{"compound": "MnFe5GeGa", "space_group": "Amm2", "method": "PBEsol+DMFT", "calculated band gap [eV]": 0.00}
{"compound": "Y4CNS2", "space_group": "P2/m", "method": "HSE03", "volume [Å³/atom]": 18.2}
{"compound": "HfTiCoIn", "space_group": "P4mm", "system": "under uniaxial strain of +1% in the [110] direction", "method": "PBEsol+DMFT", "largest lasting moment of a d shell in the paramagnet [μB]": 0.412, "largest instantaneous moment of a d shell [μB]": 1.644, "mass enhancement of the quasiparticles": 1.341}
{"compound": "Ca2AlTaO6", "space_group": "Fm-3m", "system": "on the lattice of Sr2AlTaO6", "method": "DD-r2SCANH", "calculated smallest direct gap [eV]": 6.027, "median energy of the optical transitions [eV]": 10.94}
{"compound": "CaSn2", "space_group": "R-3m", "method": "DFT (r2SCAN)", "volume [Å³/atom]": 31.6}
{"compound": "Ti3MoSi2", "space_group": "P-3m1", "method": "DFT-PBEsol", "volume [Å³/atom]": 14.5}
{"compound": "PbSnMgTe3", "space_group": "C2/m", "system": "ordered, space group C2, 57% unlike pairs", "method": "mBJ", "remark": "doubtful: a label or description may not fit the structure that was computed", "median energy of the optical transitions [eV]": 2.623}
{"compound": "Ca2MgAg4Ga3", "space_group": "P-4m2", "method": "DFT-PBEsol", "lowest optical phonon at the zone centre (negative if imaginary) [cm⁻¹]": 42.49}
{"compound": "Sc4SeS4", "space_group": "C2/m", "method": "DFT (r2SCAN)", "density of states within about 0.2 eV of the Fermi level [states/eV per atom]": 0.450}
{"compound": "Y2Nb3FeGe4", "space_group": "C222", "method": "DFT-PBEsol", "density of states within about 0.2 eV of the Fermi level [states/eV per atom]": 0.533, "spin polarisation near the Fermi level [%]": 27.19, "largest spin moment on one atom [μB]": 2.148}
{"compound": "SrNiCu4", "space_group": "P-6m2", "system": "on the lattice of SrPdCu4", "method": "GAM", "density of states within about 0.2 eV of the Fermi level [states/eV per atom]": 0.388}
{"compound": "Fe2Co3Ni2", "space_group": "R3m", "method": "SevenNet-0 (machine-learned potential)", "formation energy [eV/atom]": 0.04}
{"compound": "Cu4Rh", "space_group": "I4/m", "method": "DFT (r2SCAN)", "density of states within about 0.2 eV of the Fermi level [states/eV per atom]": 0.427}
{"compound": "AgAu2CoIn2", "space_group": "P3m1", "method": "DFT (r2SCAN)", "calculated band gap [eV]": 0.00}
{"compound": "Sr4AgCu3", "space_group": "Pmm2", "method": "DFT (r2SCAN)", "longest distance from Cu to its first shell of neighbours [Å]": 2.676}
{"compound": "Se", "space_group": "C2/c", "method": "r2SCAN+D3(BJ)", "electron effective mass [m_e]": 0.78}
{"compound": "HfSnS2Te2", "space_group": "P-3m1", "system": "biaxial ε_∥ = +1%, (0001) plane", "method": "HSE06+D3(BJ)", "density of states within about 0.2 eV of the Fermi level [states/eV per atom]": 0.126}
{"compound": "Ga5Al2As5Sb2", "space_group": "R3m", "method": "PET-OMAD-S+D3(BJ) (machine-learned potential)", "bulk modulus [GPa]": 64}
{"compound": "Ga2SeSTe", "space_group": "Cc", "system": "+3% shear, axes [010] and [001]", "method": "DFT-PBEsol", "onset of strong absorption (10 per μm) [eV]": 2.331, "reflectance at 589 nm [%]": 30.81, "refractive index at 589 nm": 3.478, "extinction coefficient at 589 nm": 0.232, "refractive index at 193 nm": 1.813, "extinction coefficient at 193 nm": 2.070}
{"compound": "ZnTi2O4", "space_group": "Cmcm", "method": "DFT (r2SCAN)", "volume [Å³/atom]": 9.9}
{"compound": "MnCoP2", "space_group": "P4/mmm", "system": "at 6 GPa", "method": "DFT-PBEsol", "bulk modulus [GPa]": 262}
{"compound": "ZnIn4P4Se", "space_group": "R3m", "system": "biaxial ε_∥ = +2.4%, (0001) plane", "method": "hybrid DFT (HSE06)", "strain normal to the (0001) plane [%]": -1.334}
{"compound": "H6SeSBr2", "space_group": "R3m", "system": "biaxial ε_∥ = -1%, (0001) plane", "method": "rev-vdW-DF2", "remark": "doubtful: it relaxed to a cell whose proportions differ from the given one's by over 8%", "hole mass (harmonic mean over directions) [m_e]": 0.747, "energy relative to the unstrained cell [meV/atom]": 0.306, "mean in-plane stress, positive in tension [GPa]": -0.302}
{"compound": "Y3AlN", "space_group": "Pm-3m", "method": "DFT-PBEsol", "density [g/cm³]": 4.857, "mean distance to the nearest neighbour [Å]": 2.556, "lattice constant a [Å]": 4.721, "mean distance from the Al site to its 12 nearest neighbours [Å]": 3.338}